DFT results

an isolated pair of neutral Se and Y atoms (lowest electronic state found, relative to the separate atoms) was studied in scalar-relativistic Hartree-Fock (remark: not checked against measurements), where its interatomic potential energy U(r) at r = 2.2 Å equals -2.375 eV. MoCl5 adsorbed on a full inhibitor layer of trimethoxy(propyl)silane (bound by Si(nPr)(OMe)3 → SiC6H15O3* + ½ H2; 1.9 per nm²), less one molecule per cell, on bare Ru(0001) (1.57 nm² cell) was studied in rev-vdW-DF2//r2SCAN+rVV10 (remark: not checked against measurements), where its ΔE_ads for the molecularly adsorbed state (negative = stable) equals -5.45 eV.